At the LAK on r2SCAN geometries level, an H atom (neighbours In at 1.69 Å (which has 4 O); nearest O at 2.56 and 2.70 Å; H at 2.24 Å) at an O vacancy holding two H (charge 0; as two H on metals; the missing O was bonded to 2 In and 1 Ga; nearest metals In at 2.0 Å, Ga at 2.0 Å, In at 2.9 Å, Ga at 3.6 Å and Ga at 3.9 Å) in amorphous form of InGaZnO₄ (remark: such values missed their lab check, which had only other elements; a learned potential made the glass; includes a lasting rearrangement of the glass) shows a nuclear quadrupole coupling constant C_Q of ²H of 0.068 MHz and an asymmetry parameter of the nuclear quadrupole interaction of 0.04.